First-principles data

CH3NH2(ads) → CH2NH2(ads) + H(ads) on CoSi2(110) with mixed Co/Si termination / harmonic transition-state theory on RPBE//rev-vdW-DF2 / log10 k_fwd (s⁻¹) at 200 °C: -1.2 / log10 k_fwd (s⁻¹) at 300 °C: 1.1 / log10 k_fwd (s⁻¹) at 400 °C: 2.7 / lg(k_rev/s⁻¹) at 300 °C, site-normalised, unit coverages: 4.4 / reactive sticking coefficient at 300 °C (log10): -10.7
elementary step *SiN → *N + *Si on Mo(321) / harmonic transition-state theory on optB88-vdW//rev-vdW-DF2 (remark: the same calculation in rev-vdW-DF2 missed its lab check on barriers; the barrier may be too low, as DFT didn't follow the whole path) / log10 k_fwd (s⁻¹) at 200 °C: 8.6 / log10 k_fwd (s⁻¹) at 300 °C: 9.4 / log10 k_fwd (s⁻¹) at 400 °C: 9.9 / lg(k_rev/s⁻¹) at 300 °C, site-normalised, unit coverages: 5.5
the reaction W(CH3)* → W* + CH3* on W(110) / harmonic transition-state theory on optB88-vdW//rev-vdW-DF2 (remark: the same calculation in rev-vdW-DF2 missed its lab check on barriers) / log10 k_fwd (s⁻¹) at 200 °C: 7.6 / log10 k_fwd (s⁻¹) at 300 °C: 8.2 / log10 k_fwd (s⁻¹) at 400 °C: 8.6 / lg(k_rev/s⁻¹) at 300 °C, site-normalised, unit coverages: 7.6
dissociation of adsorbed CHOH to adsorbed HCO and H on Sc/Si-terminated ScSi(010) (unit cell with c < a < b) / harmonic transition-state theory on rev-vdW-DF2 (remark: this method missed its lab check on barriers; the program warned about an electronic state) / log10 k_fwd (s⁻¹) at 200 °C: 9.1 / log10 k_fwd (s⁻¹) at 300 °C: 9.9 / log10 k_fwd (s⁻¹) at 400 °C: 10.4 / lg(k_rev/s⁻¹) at 300 °C, site-normalised, unit coverages: -3.3
*SiI2N(C(CH3)(NCH3))(CH3) → *Me-amd + *SiI2 on NiSi2(111) (Si-term.), Me-amd: N,N'-dimethylacetamidinate / harmonic transition-state theory on r²SCAN+rVV10//rev-vdW-DF2 (remark: the same calculation in rev-vdW-DF2 missed its lab check on barriers; a reactant or product has no intact minimum) / log10 k_fwd (s⁻¹) at 200 °C: 4.9 / log10 k_fwd (s⁻¹) at 300 °C: 6.4 / log10 k_fwd (s⁻¹) at 400 °C: 7.3
step in which adsorbed CH2CO and adsorbed O react to give adsorbed CHCO and adsorbed OH on Ir(111) / harmonic transition-state theory on r²SCAN+rVV10//rev-vdW-DF2 (remark: the same calculation in rev-vdW-DF2 missed its lab check on barriers) / log10 of the forward reaction rate per site in s⁻¹ at unit coverages and 200 °C: -0.1 / log10 of the forward reaction rate per site in s⁻¹ at unit coverages and 300 °C: 2.3 / log10 of the forward reaction rate per site in s⁻¹ at unit coverages and 400 °C: 4.1 / lg(k_rev/s⁻¹) at 300 °C, site-normalised, unit coverages: 2.4
ScI3* + AlCl2* -> AlCl2I* + ScI2* on Al/Sc-terminated Al3Sc (111) / harmonic transition-state theory on r²SCAN+rVV10//rev-vdW-DF2 (remark: the same calculation in rev-vdW-DF2 missed its lab check on barriers; the barrier may be too low, as DFT didn't follow the whole path; a lower minimum lies just before the saddle) / log10 of the forward reaction rate per site in s⁻¹ at unit coverages and 200 °C: 4.3 / log10 of the forward reaction rate per site in s⁻¹ at unit coverages and 300 °C: 5.9 / log10 of the forward reaction rate per site in s⁻¹ at unit coverages and 400 °C: 7.0
decomposition of adsorbed AlH(CH2CHCH2) to adsorbed AlH and adsorbed CH2CHCH2 on Al/Co-terminated CoAl(110) / harmonic transition-state theory on optB88-vdW//rev-vdW-DF2 (remark: the same calculation in rev-vdW-DF2 missed its lab check on barriers; the barrier may be too low, as DFT didn't follow the whole path) / log10 k_fwd (s⁻¹) at 200 °C: 4.0 / log10 k_fwd (s⁻¹) at 300 °C: 5.7 / log10 k_fwd (s⁻¹) at 400 °C: 7.0 / lg(k_rev/s⁻¹) at 300 °C, site-normalised, unit coverages: 3.6
the reaction CH2CH2OH* → CHCH2OH* + H* on Ru(0001) / harmonic transition-state theory on r²SCAN+rVV10//rev-vdW-DF2 (remark: the same calculation in rev-vdW-DF2 missed its lab check on barriers) / log10 k_fwd (s⁻¹) at 200 °C: 10.3 / log10 k_fwd (s⁻¹) at 300 °C: 10.8 / log10 k_fwd (s⁻¹) at 400 °C: 11.2 / lg(k_rev/s⁻¹) at 300 °C, site-normalised, unit coverages: 6.8
reaction Cu(dmap)2* → Cu(dmap)* + dmap* on Al-terminated θ-CuAl2(001), dmap: 1-dimethylamino-2-propoxide / harmonic transition-state theory on r²SCAN+rVV10//rev-vdW-DF2 (remark: the same calculation in rev-vdW-DF2 missed its lab check on barriers; the saddle has no imaginary mode on a rigid slab) / log10 k_fwd (s⁻¹) at 200 °C: 12.6 / log10 k_fwd (s⁻¹) at 300 °C: 12.6 / log10 k_fwd (s⁻¹) at 400 °C: 12.5 / lg(k_rev/s⁻¹) at 300 °C, site-normalised, unit coverages: -1.1 / reactive sticking coefficient at 300 °C (log10): 0.0
Br transfer to the surface (SiBr2* → SiBr* + Br*) on the Si-terminated C54-TiSi2(111) slab with a preadsorbed Si adlayer of 17.6 atoms nm⁻², cell cross-section 1.36 nm^2 / harmonic transition-state theory on RPBE//rev-vdW-DF2 (remark: the surface itself rearranges; the layer rearranges into a lower form than its reference; the layer has a lower arrangement that the search missed; the barrier may be far too high, as the path may not begin at the reactant's lowest pose; the search may have missed a lower arrangement of the layer) / log10 k_fwd (s⁻¹) at 200 °C: 7.4 / log10 k_fwd (s⁻¹) at 300 °C: 8.3 / log10 k_fwd (s⁻¹) at 400 °C: 9.0 / lg(k_rev/s⁻¹) at 300 °C, site-normalised, unit coverages: 7.0
the reaction CHNH* → HCN* + H* on Si-terminated tetragonal MoSi2(112) / harmonic transition-state theory on r²SCAN+rVV10//rev-vdW-DF2 (remark: the same calculation in rev-vdW-DF2 missed its lab check on barriers) / log10 k_fwd (s⁻¹) at 200 °C: 3.2 / log10 k_fwd (s⁻¹) at 300 °C: 5.0 / log10 k_fwd (s⁻¹) at 400 °C: 6.2
HCHO(ads) → HCO(ads) + H(ads) on CoSi(100) with mixed Co/Si termination / harmonic transition-state theory on rev-vdW-DF2 (remark: this method missed its lab check on barriers) / log10 k_fwd (s⁻¹) at 200 °C: 9.5 / log10 k_fwd (s⁻¹) at 300 °C: 10.1 / log10 k_fwd (s⁻¹) at 400 °C: 10.6 / lg(k_rev/s⁻¹) at 300 °C, site-normalised, unit coverages: 10.6 / reactive sticking coefficient at 300 °C (log10): 0.0
reaction CoCp(CO)2* → Co(cyclo[CCHCHCHCH])(CO)2* + H* on Co(0001) / harmonic transition-state theory on r²SCAN+rVV10//rev-vdW-DF2 (remark: the same calculation in rev-vdW-DF2 missed its lab check on barriers; its magnetic state may differ from rev-vdW-DF2's; a lower path, on which other bonds change too, may exist) / log10 k_fwd (s⁻¹) at 200 °C: 5.1 / log10 k_fwd (s⁻¹) at 300 °C: 6.5 / log10 k_fwd (s⁻¹) at 400 °C: 7.6 / lg(k_rev/s⁻¹) at 300 °C, site-normalised, unit coverages: 4.8 / reactive sticking coefficient at 300 °C (log10): 0.0
Ir(CH2CHCH2)2(ads) → Ir(CH2CHCH2)(CH2CHCH)(ads) + H(ads) on IrAl(110) with mixed Al/Ir termination / harmonic transition-state theory on r²SCAN+rVV10//rev-vdW-DF2 (remark: the same calculation in rev-vdW-DF2 missed its lab check on barriers; a bond is so stretched that an adsorbate may be little more than its pieces) / log10 k_fwd (s⁻¹) at 200 °C: 13.0 / log10 k_fwd (s⁻¹) at 300 °C: 13.0 / log10 k_fwd (s⁻¹) at 400 °C: 12.9
elementary step SiH3SiHSiH3* → SiH3SiH* + SiH3* on Si-terminated RhSi(011) in the MnP structure (b < a < c setting) / harmonic transition-state theory on rev-vdW-DF2 (remark: this method missed its lab check on barriers; an adsorbate has partly split) / log10 k_fwd (s⁻¹) at 200 °C: 8.3 / log10 k_fwd (s⁻¹) at 300 °C: 9.2 / log10 k_fwd (s⁻¹) at 400 °C: 9.9
the reaction CH2NH* → CH2N* + H* on Ni-terminated δ-Ni2Si(100) (axes b < a < c) / harmonic transition-state theory on rev-vdW-DF2 (remark: this method missed its lab check on barriers) / log10 k_fwd (s⁻¹) at 200 °C: 1.1 / log10 k_fwd (s⁻¹) at 300 °C: 3.2 / log10 k_fwd (s⁻¹) at 400 °C: 4.7 / lg(k_rev/s⁻¹) at 300 °C, site-normalised, unit coverages: 3.5 / reactive sticking coefficient at 300 °C (log10): -1.5
rearrangement of adsorbed Ta(NH2)F4 to adsorbed Ta(HF)(NH)F3 on the N-terminated (10-11) surface of ε-TaN / harmonic transition-state theory on optB88-vdW//rev-vdW-DF2 (remark: the same calculation in rev-vdW-DF2 missed its lab check on barriers) / log10 k_fwd (s⁻¹) at 200 °C: -2.9 / log10 k_fwd (s⁻¹) at 300 °C: 0.0 / log10 k_fwd (s⁻¹) at 400 °C: 2.1 / 300 °C reverse rate constant, log10(k/s⁻¹): 6.3
reaction cyclo[C(CH2CH3)CH2CH2CHCH]* → EtCpH* + H* on Ru/Si-terminated CsCl-type RuSi(110), EtCpH: 1-ethylcyclopentadiene / harmonic transition-state theory on r²SCAN+rVV10//rev-vdW-DF2 (remark: the same calculation in rev-vdW-DF2 missed its lab check on barriers) / log10 k_fwd (s⁻¹) at 200 °C: 6.1 / log10 k_fwd (s⁻¹) at 300 °C: 7.4 / log10 k_fwd (s⁻¹) at 400 °C: 8.3 / lg(k_rev/s⁻¹) at 300 °C, site-normalised, unit coverages: 5.6
scission of surface-bound CH2NH2 into surface-bound CH2 and NH2 on Ni(111) / harmonic transition-state theory on r²SCAN+rVV10//rev-vdW-DF2 (remark: the same calculation in rev-vdW-DF2 missed its lab check on barriers) / log10 k_fwd (s⁻¹) at 200 °C: 3.5 / log10 k_fwd (s⁻¹) at 300 °C: 5.2 / log10 k_fwd (s⁻¹) at 400 °C: 6.4 / lg(k_rev/s⁻¹) at 300 °C, site-normalised, unit coverages: 1.7
splitting of surface-bound MoO(NH)Cl into surface-bound MoONCl and one hydrogen adatom on the (001) face of beta-Mo2N terminated by molybdenum and nitrogen / harmonic transition-state theory on RPBE//rev-vdW-DF2 / log10 k_fwd (s⁻¹) at 200 °C: 4.3 / log10 k_fwd (s⁻¹) at 300 °C: 5.9 / log10 k_fwd (s⁻¹) at 400 °C: 7.0 / lg(k_rev/s⁻¹) at 300 °C, site-normalised, unit coverages: 2.0
the reaction Rh(chd)* → Rh* + chd* on Rh(111), chd: 1,3-cyclohexadiene / harmonic transition-state theory on RPBE//rev-vdW-DF2 (remark: DFT didn't follow the whole path) / log10 k_fwd (s⁻¹) at 200 °C: 2.4 / log10 k_fwd (s⁻¹) at 300 °C: 4.2 / log10 k_fwd (s⁻¹) at 400 °C: 5.4 / lg(k_rev/s⁻¹) at 300 °C, site-normalised, unit coverages: 12.3
reaction Mo(CH3NCH2)(N(CH3)2)* → Mo(N(CH3)2)* + CH3NCH2* on Si-terminated Mo3Si(110) / harmonic transition-state theory on RPBE//rev-vdW-DF2 / log10 k_fwd (s⁻¹) at 200 °C: 4.3 / log10 k_fwd (s⁻¹) at 300 °C: 6.1 / log10 k_fwd (s⁻¹) at 400 °C: 7.3 / lg(k_rev/s⁻¹) at 300 °C, site-normalised, unit coverages: 10.6
cleavage of bromine from surface-bound SiBr3N(CH3)2, with SiBr2N(CH3)2 and Br both staying adsorbed, on tetragonal WSi2(112) terminated by silicon / harmonic transition-state theory on RPBE//rev-vdW-DF2 (remark: the reactant is unbound in this method, so this means little) / log10 k_fwd (s⁻¹) at 200 °C: 6.2 / log10 k_fwd (s⁻¹) at 300 °C: 7.3 / log10 k_fwd (s⁻¹) at 400 °C: 8.2
CH3N(C)CH2CH2N(ads) → CH3NCH2CH2N(ads) + C(ads) on mixed-terminated (Al/Ni) NiAl(110) / harmonic transition-state theory on RPBE//rev-vdW-DF2 / log10 k_fwd (s⁻¹) at 200 °C: -0.6 / log10 k_fwd (s⁻¹) at 300 °C: 1.7 / log10 k_fwd (s⁻¹) at 400 °C: 3.3 / lg(k_rev/s⁻¹) at 300 °C, site-normalised, unit coverages: 4.9
cleavage of hydrogen from surface-bound CH3C(CH)CH3, with CH3C(C)CH3 and H both staying adsorbed, on TaSi2(10-12) terminated by silicon / harmonic transition-state theory on optB88-vdW//rev-vdW-DF2 (remark: the same calculation in rev-vdW-DF2 missed its lab check on barriers) / log10 k_fwd (s⁻¹) at 200 °C: 3.8 / log10 k_fwd (s⁻¹) at 300 °C: 5.4 / log10 k_fwd (s⁻¹) at 400 °C: 6.5 / lg(k_rev/s⁻¹) at 300 °C, site-normalised, unit coverages: 4.8
the reaction Ta(CH3)* + H* → Ta* + CH4* on Al-terminated Al3Ta(110) / harmonic transition-state theory on RPBE//rev-vdW-DF2 (remark: the saddle is only one stage's, and another may be higher; a lower minimum lies just before the saddle; DFT didn't follow the whole path) / log10 of the forward reaction rate per site in s⁻¹ at unit coverages and 200 °C: 8.5 / log10 of the forward reaction rate per site in s⁻¹ at unit coverages and 300 °C: 9.3 / log10 of the forward reaction rate per site in s⁻¹ at unit coverages and 400 °C: 9.9
reaction Al(N(CH3)2)2* + TiCpCl3* → Al(N(CH3)2)2Cl* + TiCpCl2* on Al-terminated γ-TiAl(110) / harmonic transition-state theory on r²SCAN+rVV10//rev-vdW-DF2 (remark: the same calculation in rev-vdW-DF2 missed its lab check on barriers; the energy of spin polarization is rev-vdW-DF2's; close to its periodic image, so may depend on the cell's size; may be too high, as its change with spin is borrowed; a lower minimum lies just before the saddle; the slab's lower magnetic state isn't used) / log10 of the forward reaction rate per site in s⁻¹ at unit coverages and 200 °C: 13.0 / log10 of the forward reaction rate per site in s⁻¹ at unit coverages and 300 °C: 13.1 / log10 of the forward reaction rate per site in s⁻¹ at unit coverages and 400 °C: 13.1
the reaction Al(CH3CH(CH2)CH3)2Cl* → Al(CH3CH(CH2)CH3)Cl* + CH3CH(CH2)CH3* on Al-terminated RuAl(100) / harmonic transition-state theory on optB88-vdW//rev-vdW-DF2 (remark: the same calculation in rev-vdW-DF2 missed its lab check on barriers) / log10 k_fwd (s⁻¹) at 200 °C: 4.9 / log10 k_fwd (s⁻¹) at 300 °C: 6.3 / log10 k_fwd (s⁻¹) at 400 °C: 7.3 / lg(k_rev/s⁻¹) at 300 °C, site-normalised, unit coverages: 7.7 / reactive sticking coefficient at 300 °C (log10): 0.0
the reaction MoO(OH)Cl2* → MoOCl2* + OH* on Si-terminated Mo5Si3(110) / harmonic transition-state theory on RPBE//rev-vdW-DF2 (remark: a bond is so stretched that an adsorbate may be little more than its pieces; the barrier may be far too high, as the path may not begin at the reactant's lowest pose; no saddle, as the path falls straight to the products) / log10 k_fwd (s⁻¹) at 200 °C: 5.0 / log10 k_fwd (s⁻¹) at 300 °C: 6.2 / log10 k_fwd (s⁻¹) at 400 °C: 7.1
decomposition SiH3Cl* → SiH2Cl* + H* over Si-terminated IrSi(011), indexed with b < a < c / harmonic transition-state theory on r²SCAN+rVV10//rev-vdW-DF2 (remark: the same calculation in rev-vdW-DF2 missed its lab check on barriers) / log10 k_fwd (s⁻¹) at 200 °C: 12.1 / log10 k_fwd (s⁻¹) at 300 °C: 12.0 / log10 k_fwd (s⁻¹) at 400 °C: 11.9 / lg(k_rev/s⁻¹) at 300 °C, site-normalised, unit coverages: -3.8 / reactive sticking coefficient at 300 °C (log10): -0.1
cleavage of chlorine from surface-bound TiCl3, with TiCl2 and Cl both staying adsorbed, on Al3Ti(110) terminated by aluminum / harmonic transition-state theory on rev-vdW-DF2 (remark: this method missed its lab check on barriers) / log10 k_fwd (s⁻¹) at 200 °C: 9.0 / log10 k_fwd (s⁻¹) at 300 °C: 9.6 / log10 k_fwd (s⁻¹) at 400 °C: 10.1 / lg(k_rev/s⁻¹) at 300 °C, site-normalised, unit coverages: 11.6